DFT results

ZrC(100) (Fm$\bar{3}$m) deposited on Cs$_{2}$ZrCl$_{6}$(100) (Fm$\bar{3}$m)
functional: r2SCAN+rVV10
d$_{min}$ (film–substrate): 2.91 Å
interface dipole Δ: 1.01 eV

SrBi$_{2}$Ta$_{2}$O$_{9}$(110) (Cmc2$_{1}$) deposited on VFeSb(110) (F$\bar{4}$3m), coincidence cell 2
functional: r2SCAN+rVV10
separation work: 1.68 J/m2
d$_{min}$ (film–substrate): 1.84 Å
interface dipole Δ: -0.461 eV